DFT results

crystal & space group & functional & result & lab value \\
\hline
Y$_{2}$TlAs & P6$_{3}$/mmc & BEEF-vdW & energy of formation -0.86 eV per atom & - \\
Lu$_{2}$YPt$_{2}$ & P4/mbm & DFT-r2SCAN & net moment 0.00 μB per atom & - \\
URuSi & Pnma & DFT-r2SCAN & energy of formation -0.60 eV per atom & - \\
Cd3AsAt3 & P3m1 & r2SCAN+rVV10 & density 6.86 g/cm³; energy above competing phases 34 meV/atom; states at Fermi level 0.03 per eV per atom & - \\
MoO$_{2}$Cl$_{2}$ & Fmm2 & r2SCAN+rVV10 & density 3.17 g/cm³; energy above competing phases -36 meV/atom; cohesive energy 4.52 eV/atom & MoO2Cl2 (phase not stated): density = 3.31 g/cm³ (290 K) \\
Mg3Cd & P63/mmc & DFT-r2SCAN & density 3.60 g/cm³; energy above competing phases -8 meV/atom; cohesive energy 1.63 eV/atom; states at Fermi level 0.28 per eV per atom & - \\
NbPtB & Cmcm & DFT-r2SCAN & bulk modulus 273 GPa & - \\
K2MnVF6 & R-3 & r2SCAN+rVV10 & net moment 0.20 μB per atom & - \\